HSE06 predicts that a substitutional Re impurity at the Si site (Re_{Si}) in beta-Si3N4 (remark: spin-orbit coupling matters here, and is left out; less sure for a partly filled d or f shell; a charge may not be stable; an unsure finite-size correction; the carriers may be the host's own; the host's gap may be too narrow) has a (4-/5-) charge transition level above the VBM of 5.76 eV and a (4-/5-) charge transition level below the CBM of 0.01 eV. r²SCAN with HSE06 band edges + a hydrogenic model with r²SCAN's band mass predicts that La on Zn's site in wurtzite ZnO (space group P63mc) (remark: less sure for a partly filled d or f shell; the host's gap may be too narrow; this method missed its lab check) has a (+/0) charge transition level above the VBM of 2.51 eV and a (+/0) charge transition level below the CBM of 0.03 eV. r²SCAN predicts that a substitutional Ge impurity at the Mg site (Ge_{Mg}) in MgO (magnesium oxide) (in its lowest form at each charge) (remark: not checked against measurements) has a (2+/0) charge transition level above the VBM of 3.27 eV, a rate of change with pressure of E_T − E_V for the (+2/0) level of 25 meV/GPa and a d[E_C − ε(+2/0)]/dP of 36 meV/GPa. r²SCAN+rVV10 gives Cl on an outer site of N in free-standing monolayer MoSi2N4 (remark: such values missed their lab check) a (0/-) charge transition level above the VBM of 1.43 eV, a (0/-) charge transition level below the CBM of 0.47 eV and an ε(0/-1) vs. vacuum of -4.04 eV. HISS predicts that the Al–vacancy pair (Al_{Si}–V_{Si}) in Si (net spin 0 μB at charge +1 and 1 μB at charge 0) (remark: this method missed its lab check) has a (+/0) charge transition level above the VBM of 0.34 eV and a (+/0) charge transition level below the CBM of 1.08 eV. r²SCAN gives an oxygen divacancy (V_{O}–V_{O}) in rutile GeO2 (space group P42/mnm, No. 136) (in its lowest form at each charge) (remark: not checked against measurements) a (+/0) charge transition level above the VBM of 2.05 eV, a rate of change with pressure of E_T − E_V for the (+1/0) level of -20 meV/GPa and a d[E_C − ε(+1/0)]/dP of 71 meV/GPa. HSE06 gives low-density amorphous InGaZnO4 (mass density 5.53 g/cm³) containing an O_i defect (at a site where it rests at charge 0 as a peroxide ion, with O bonded to Ga at 1.86 Å, and O bonded to Zn at 2.12 Å, Zn at 2.14 Å, In at 2.22 Å) (remark: a learned potential made the glass; not checked against measurements, and a related check on crystals missed; one site in one model) a (0/2-) charge transition level above the VBM of 1.95 eV. HSEsol predicts that a substitutional Ga impurity at the Si site (Ga_{Si}) in alpha-quartz SiO2 (in its lowest form at each charge) (remark: not checked against measurements) has a (+/0) charge transition level above the VBM of 0.14 eV, a rate of change with pressure of E_T − E_V for the (+1/0) level of 16 meV/GPa and a d[E_C − ε(+1/0)]/dP of 88 meV/GPa.